Simulation summary

| crystal | theory | remark | result |
|---|---|---|---|
| In₀.₆₂₅Al₀.₃₇₅As₀.₉₃₇₅Sb₀.₀₆₂₅–In₀.₇₅Ga₀.₂₅As heterointerface, strained to InAs₀.₉₃₇₅Sb₀.₀₆₂₅ (110) | HSE06 + spin-orbit coupling | - | electron barrier from the first layer into the second -0.404 eV; hole barrier from the first layer into the second -0.101 eV; calculated first layer's gap 0.611 eV; calculated second layer's gap 0.106 eV |
| Si₀.₆₂₅Ge₀.₃₇₅–Ge heterointerface, strained to Ge (001) | HSE06 + spin-orbit coupling | - | electron barrier from the first layer into the second 0.459 eV; hole barrier from the first layer into the second -0.346 eV; calculated first layer's gap 0.602 eV; calculated second layer's gap 0.716 eV |
| In₀.₇₅Al₀.₁₈₇₅Ga₀.₀₆₂₅As₀.₉₃₇₅Sb₀.₀₆₂₅–Al₀.₅Ga₀.₅Sb heterointerface, strained to GaSb (001) | HSE06 + spin-orbit coupling | - | electron barrier from the first layer into the second 1.10 eV; hole barrier from the first layer into the second -0.362 eV; calculated first layer's gap 0.441 eV; calculated second layer's gap 1.18 eV |
| LaAl₀.₅Lu₀.₅O₃–Ba₀.₅Sr₀.₅Zr₀.₇₅Sn₀.₂₅O₃ heterointerface, strained to SrHf₀.₇₅Ti₀.₂₅O₃ (001) | a dielectric-dependent hybrid + spin-orbit coupling | this method failed a lab check: barrier for electrons | electron barrier from the first layer into the second -1.17 eV |
| ZnO/Mg0.125Cd0.125Zn0.75O on ZnO(0001) | HSE06 + spin-orbit coupling | - | electron barrier from the first layer into the second -0.155 eV; calculated first layer's gap 2.47 eV; calculated second layer's gap 2.40 eV |
| AlP/GaAs on Al0.9375Ga0.0625P(110) | HSE06 + spin-orbit coupling | - | electron barrier from the first layer into the second 0.364 eV; hole barrier from the first layer into the second -1.38 eV; calculated first layer's gap 2.25 eV; calculated second layer's gap 1.23 eV |
| β-Al₀.₅In₀.₅GaO₃–β-Ga₂O₃ heterointerface, strained to β-Al₀.₅In₀.₅GaO₃ (010) | a dielectric-dependent hybrid + spin-orbit coupling | - | electron barrier from the first layer into the second -0.0196 eV; calculated first layer's gap 4.68 eV; calculated second layer's gap 4.80 eV |
| Al₀.₃₁₂₅Ga₀.₆₈₇₅As₀.₆₈₇₅Sb₀.₃₁₂₅–In₀.₃₁₂₅Ga₀.₆₈₇₅As heterointerface, strained to InP (001) | HSE06 + spin-orbit coupling | - | electron barrier from the first layer into the second -0.588 eV; hole barrier from the first layer into the second 0.115 eV; calculated first layer's gap 1.06 eV; calculated second layer's gap 0.589 eV |
| Sr₀.₅Ca₀.₅TiO₃–KTa₀.₅Sb₀.₅O₃ heterointerface, strained to KTa₀.₅Sb₀.₅O₃ (001) | a dielectric-dependent hybrid + spin-orbit coupling | this method failed a lab check: barrier for electrons | electron barrier from the first layer into the second 0.682 eV |
| PbSn0.5Ti0.5O3/KTaO3 on SrSnO3(001) | a dielectric-dependent hybrid + spin-orbit coupling | this method failed a lab check: barrier for electrons | electron barrier from the first layer into the second -0.221 eV |
| ZnSe–Zn₀.₅Mg₀.₅Se heterointerface, strained to ZnS₀.₄₃₇₅Te₀.₅₆₂₅ (001) | HSE06 + spin-orbit coupling | - | electron barrier from the first layer into the second 0.213 eV; hole barrier from the first layer into the second 0.484 eV; calculated first layer's gap 2.17 eV; calculated second layer's gap 2.86 eV |
| InAs–In₀.₅₆₂₅Al₀.₄₃₇₅As heterointerface, strained to In₀.₈₁₂₅Al₀.₁₈₇₅As (001) | HSE06 + spin-orbit coupling | - | electron barrier from the first layer into the second 0.573 eV; hole barrier from the first layer into the second 0.211 eV; calculated first layer's gap 0.313 eV; calculated second layer's gap 1.10 eV |
| Zn₀.₄₃₇₅Cd₀.₅₆₂₅Se–Zn₀.₄₃₇₅Cd₀.₃₁₂₅Mg₀.₂₅S₀.₃₇₅Se₀.₆₂₅ heterointerface, strained to InP (001) | HSE06 + spin-orbit coupling | - | electron barrier from the first layer into the second 0.343 eV; hole barrier from the first layer into the second 0.298 eV; calculated first layer's gap 1.68 eV; calculated second layer's gap 2.33 eV |
| Si₀.₆₅₆₂₅Ge₀.₃₄₃₇₅–Si₀.₂₈₁₂₅Ge₀.₇₁₈₇₅ heterointerface, strained to Si₀.₅Ge₀.₅ (001) | HSE06 + spin-orbit coupling | - | electron barrier from the first layer into the second 0.277 eV; hole barrier from the first layer into the second -0.322 eV; calculated first layer's gap 0.916 eV; calculated second layer's gap 0.870 eV |
| GaAs–In₀.₆₈₇₅Al₀.₃₁₂₅P heterointerface, strained to GaAs (001) | HSE06 + spin-orbit coupling | - | electron barrier from the first layer into the second 0.295 eV; hole barrier from the first layer into the second 0.537 eV; calculated first layer's gap 1.30 eV; calculated second layer's gap 2.14 eV |
| GaSb–In₀.₂₅Al₀.₄₃₇₅Ga₀.₃₁₂₅As₀.₅₆₂₅Sb₀.₄₃₇₅ heterointerface, strained to GaSb (001) | HSE06 + spin-orbit coupling | - | electron barrier from the first layer into the second -0.113 eV; hole barrier from the first layer into the second 0.410 eV; calculated first layer's gap 0.589 eV; calculated second layer's gap 0.886 eV |
| ZnS0.375Te0.625/Hg0.375Mg0.625S on Hg0.375Mg0.625S(001) | HSE06 + spin-orbit coupling | - | electron barrier from the first layer into the second -0.891 eV; hole barrier from the first layer into the second 1.39 eV; calculated first layer's gap 1.88 eV; calculated second layer's gap 2.39 eV |
| Zn₀.₅₆₂₅Cd₀.₄₃₇₅Se–Zn₀.₈₁₂₅Cd₀.₁₈₇₅Se heterointerface, strained to Zn₀.₇₅Cd₀.₂₅Se (001) | HSE06 + spin-orbit coupling | - | electron barrier from the first layer into the second 0.221 eV; hole barrier from the first layer into the second 0.0326 eV; calculated first layer's gap 1.79 eV; calculated second layer's gap 2.04 eV |
| GaAs₀.₃₇₅Sb₀.₆₂₅–In₀.₂₅Al₀.₁₂₅Ga₀.₆₂₅As₀.₅Sb₀.₅ heterointerface, strained to InP (001) | HSE06 + spin-orbit coupling | - | electron barrier from the first layer into the second -0.0309 eV; hole barrier from the first layer into the second 0.0879 eV; calculated first layer's gap 0.648 eV; calculated second layer's gap 0.705 eV |
| Si–Si₀.₂₅Ge₀.₇₁₈₇₅Sn₀.₀₃₁₂₅ heterointerface, strained to Si₀.₇₅Ge₀.₂₅ (001) | HSE06 + spin-orbit coupling | - | electron barrier from the first layer into the second 0.398 eV; hole barrier from the first layer into the second -0.741 eV; calculated first layer's gap 0.961 eV; calculated second layer's gap 0.617 eV |
| In₀.₉₃₇₅Al₀.₀₆₂₅As₀.₈₇₅Sb₀.₁₂₅–In₀.₈₁₂₅Al₀.₁₈₇₅As₀.₅Sb₀.₅ heterointerface, strained to GaSb (001) | HSE06 + spin-orbit coupling | - | electron barrier from the first layer into the second 0.433 eV; hole barrier from the first layer into the second -0.250 eV; calculated first layer's gap 0.250 eV; calculated second layer's gap 0.433 eV |
| In₀.₃₁₂₅Al₀.₆₈₇₅As–In₀.₅₆₂₅Al₀.₄₃₇₅As₀.₄₃₇₅P₀.₅₆₂₅ heterointerface, strained to InAs₀.₄₃₇₅P₀.₅₆₂₅ (110) | HSE06 + spin-orbit coupling | - | electron barrier from the first layer into the second -0.116 eV; hole barrier from the first layer into the second 0.0825 eV; calculated first layer's gap 1.33 eV; calculated second layer's gap 1.30 eV |
| AlAs₀.₂₅Sb₀.₇₅–GaAs₀.₀₆₂₅Sb₀.₉₃₇₅ heterointerface, strained to InAs (110) | HSE06 + spin-orbit coupling | - | electron barrier from the first layer into the second -0.390 eV; hole barrier from the first layer into the second -0.540 eV; calculated first layer's gap 1.47 eV; calculated second layer's gap 0.544 eV |
| Al₀.₅₆₂₅Ga₀.₄₃₇₅N–GaN heterointerface, strained to Al₀.₂₅Ga₀.₇₅N (101̄0) | HSE06 + spin-orbit coupling | - | electron barrier from the first layer into the second -0.567 eV; calculated first layer's gap 4.29 eV; calculated second layer's gap 3.31 eV |
| ZnSe–MgS heterointerface, strained to GaAs (001) | HSE06 + spin-orbit coupling | - | electron barrier from the first layer into the second 0.582 eV; hole barrier from the first layer into the second 1.63 eV; calculated first layer's gap 2.32 eV; calculated second layer's gap 4.53 eV |
| Al₀.₈₇₅Ga₀.₁₂₅As₀.₅₆₂₅P₀.₄₃₇₅–AlAs₀.₉₃₇₅P₀.₀₆₂₅ heterointerface, strained to GaAs (001) | HSE06 + spin-orbit coupling | - | electron barrier from the first layer into the second 0.126 eV; hole barrier from the first layer into the second -0.0399 eV; calculated first layer's gap 1.90 eV; calculated second layer's gap 1.99 eV |
| GaAs0.6875Sb0.3125/Al0.1875Ga0.8125As0.5625Sb0.4375 on AlAs0.9375P0.0625(001) | HSE06 + spin-orbit coupling | - | electron barrier from the first layer into the second 0.212 eV; hole barrier from the first layer into the second -0.0305 eV; calculated first layer's gap 0.907 eV; calculated second layer's gap 1.09 eV |
| In₀.₁₈₇₅Al₀.₁₂₅Ga₀.₆₈₇₅As–Al₀.₇₅Ga₀.₂₅As₀.₈₁₂₅P₀.₁₈₇₅ heterointerface, strained to GaAs (001) | HSE06 + spin-orbit coupling | - | electron barrier from the first layer into the second 0.200 eV; hole barrier from the first layer into the second 0.511 eV; calculated first layer's gap 1.23 eV; calculated second layer's gap 1.94 eV |
| β-Al₀.₇₅Ga₁.₂₅O₃–β-Al₀.₅Ga₁.₅O₃ heterointerface, strained to β-Ga₂O₃ (001) | a dielectric-dependent hybrid + spin-orbit coupling | - | electron barrier from the first layer into the second -0.230 eV; calculated first layer's gap 5.71 eV; calculated second layer's gap 5.39 eV |
| AlAs–AlAs₀.₇₅Sb₀.₂₅ heterointerface, strained to AlAs₀.₇₅Sb₀.₂₅ (001) | HSE06 + spin-orbit coupling | - | electron barrier from the first layer into the second 0.113 eV; hole barrier from the first layer into the second -0.286 eV; calculated first layer's gap 1.79 eV; calculated second layer's gap 1.62 eV |
| β-AlIn₀.₅Ga₀.₅O₃–β-In₀.₂₅Ga₁.₇₅O₃ heterointerface, strained to β-Ga₂O₃ (001) | a dielectric-dependent hybrid + spin-orbit coupling | - | electron barrier from the first layer into the second -0.285 eV; calculated first layer's gap 5.14 eV; calculated second layer's gap 4.86 eV |
| InAs₀.₉₃₇₅P₀.₀₆₂₅–InP heterointerface, strained to InAs₀.₉₃₇₅P₀.₀₆₂₅ (110) | HSE06 + spin-orbit coupling | - | electron barrier from the first layer into the second 0.240 eV; hole barrier from the first layer into the second 0.282 eV; calculated first layer's gap 0.357 eV; calculated second layer's gap 0.879 eV |